Compound, Space group, Case, Method, Computed VBM–CBM gap [eV]
Sc6Zn5In, Cmmm, on the lattice of Sc6Zn5Al, N12, 0.00
Ga3Fe, P4_2/mnm, +0.75% strain applied along the [100] axis, hybrid DFT (HSE06), 0.95